Simulation summary

* single Au atom on unsupported 1H-phase MoS2 monolayer with a Mo vacancy and three of the S atoms bonded to it also missing, cut from the upper face: RPBE on r2SCAN+rVV10 geometries (remark: not checked against measurements; leaving the opening costs more) permeation barrier across the sheet, referenced to the lowest-energy site 0.73 eV
* lone niobium adatom on suspended monolayer 1H-WSe2 with a tungsten monovacancy: HSE06+rVV10 on r2SCAN+rVV10 geometries (remark: not checked against measurements; leaving the opening costs more) permeation barrier across the sheet, referenced to the lowest-energy site 8.29 eV
* one Re atom on free-standing monolayer 1H-TaS2 with one Ta vacancy: RPBE on rev-vdW-DF2 geometries (remark: not checked against measurements; the top is a crossing of two electronic states; leaving the opening costs more) permeation barrier across the sheet, referenced to the lowest-energy site 5.77 eV
* single Ru atom on freestanding pristine monolayer 1T-PtS2: HSE06+rVV10 on r2SCAN+rVV10 geometries (remark: not checked against measurements; may not be converged; assumes that the spin changes freely) permeation barrier across the sheet, referenced to the lowest-energy site 2.02 eV
* lone lithium adatom on suspended monolayer 1H-MoTe2 with a molybdenum monovacancy: HSE06+rVV10 on r2SCAN+rVV10 geometries (remark: not checked against measurements; assumes that the spin changes freely; leaving the opening costs more) permeation barrier across the sheet, referenced to the lowest-energy site 1.23 eV
* lone tungsten adatom on suspended monolayer 1H-MoTe2 with a molybdenum monovacancy: HSE06+rVV10 on r2SCAN+rVV10 geometries (remark: not checked against measurements; leaving the opening costs more) permeation barrier across the sheet, referenced to the lowest-energy site 7.79 eV
* one Cu atom on a substrate-free InSe single layer with an isolated Se vacancy in the uppermost Se plane: HSE06+rVV10 on r2SCAN+rVV10 geometries (remark: not checked against measurements; leaving the opening costs more) permeation barrier across the sheet, referenced to the lowest-energy site 1.11 eV
* one Sn atom on free-standing monolayer 1H-MoSe2 with one Mo vacancy: HSE06+rVV10 on r2SCAN+rVV10 geometries (remark: not checked against measurements; leaving the opening costs more) permeation barrier across the sheet, referenced to the lowest-energy site 2.26 eV
* one rhodium atom on an unsupported 1T-phase SnS2 monolayer with one sulfur vacancy on the upper side: HSE06+rVV10 on r2SCAN+rVV10 geometries (remark: not checked against measurements) permeation barrier across the sheet, referenced to the lowest-energy site 2.22 eV
* one Y atom on free-standing monolayer 1T-SnS2 with one S vacancy in the upper face: rev-vdW-DF2 on r2SCAN+rVV10 geometries (remark: not checked against measurements) permeation barrier across the sheet, referenced to the lowest-energy site 2.38 eV
* single W adatom on suspended graphene containing a divacancy with its 4 edge atoms alternately replaced by N and O: RPBE on r2SCAN+rVV10 geometries (remark: not checked against measurements; assumes that the spin changes freely; leaving the opening costs more; a lower state that displaces an atom of the sheet isn't counted) permeation barrier across the sheet, referenced to the lowest-energy site 2.81 eV
* lone vanadium adatom on suspended monolayer 1H-WS2 with a tungsten monovacancy: r2SCAN+rVV10 (remark: not checked against measurements; leaving the opening costs more) permeation barrier across the sheet, referenced to the lowest-energy site 6.05 eV
* one Ag atom on free-standing graphene with a trivacancy: RPBE on r2SCAN+rVV10 geometries (remark: not checked against measurements; leaving the opening costs more) permeation barrier across the sheet, referenced to the lowest-energy site 0.36 eV
* one Ru atom on free-standing monolayer 1H-MoSe2 with two neighbouring empty Se columns: RPBE on r2SCAN+rVV10 geometries (remark: not checked against measurements; leaving the opening costs more) permeation barrier across the sheet, referenced to the lowest-energy site 1.15 eV
* one Y atom on free-standing pristine monolayer 1T-PtSe2: rev-vdW-DF2 on r2SCAN+rVV10 geometries (remark: not checked against measurements; may not be converged) permeation barrier across the sheet, referenced to the lowest-energy site 2.10 eV
* one Ru atom on free-standing pristine monolayer InSe: r2SCAN+rVV10 (remark: not checked against measurements; may not be converged) permeation barrier across the sheet, referenced to the lowest-energy site 3.07 eV
* one Hf atom on free-standing pristine monolayer 1T-PtS2: r2SCAN+rVV10 (remark: not checked against measurements) permeation barrier across the sheet, referenced to the lowest-energy site 3.04 eV
* one Ga atom on free-standing monolayer GaSe with one Se vacancy in the upper face: rev-vdW-DF2 on r2SCAN+rVV10 geometries (remark: not checked against measurements; may not be converged) permeation barrier across the sheet, referenced to the lowest-energy site 2.25 eV
* lone copper adatom on suspended monolayer 1H-MoSe2 with a molybdenum monovacancy: HSE06+rVV10 on r2SCAN+rVV10 geometries (remark: not checked against measurements; leaving the opening costs more) permeation barrier across the sheet, referenced to the lowest-energy site 0.25 eV
* one Y atom on free-standing graphene with a four-atom hole (one C and its three neighbours): r2SCAN+rVV10 (remark: not checked against measurements; leaving the opening costs more) permeation barrier across the sheet, referenced to the lowest-energy site 1.04 eV
* lone iridium adatom on suspended monolayer 1H-WSe2 with one oxygen dopant replacing an Se atom of the upper face: RPBE on r2SCAN+rVV10 geometries (remark: not checked against measurements; the saddle is unconfirmed) permeation barrier across the sheet, referenced to the lowest-energy site 2.03 eV
* one tungsten atom on an unsupported 1T-PtS2 monolayer with two sulfur vacancies, one on each side, at the closest possible distance: RPBE on r2SCAN+rVV10 geometries (remark: not checked against measurements; the empty opening is metastable; a lower state that displaces an atom of the sheet isn't counted) permeation barrier across the sheet, referenced to the lowest-energy site 0.40 eV
* one Ti atom on a free-standing 1H-MoSe2 sheet missing one complete MoSe_6 trigonal prism: r2SCAN+rVV10 (remark: not checked against measurements; may not be converged; the empty opening is metastable; leaving the opening costs more) permeation barrier across the sheet, referenced to the lowest-energy site 0.70 eV
* lone calcium adatom on suspended monolayer 1H-WS2 with a tungsten monovacancy: r2SCAN+rVV10 (remark: not checked against measurements; leaving the opening costs more) permeation barrier across the sheet, referenced to the lowest-energy site 1.94 eV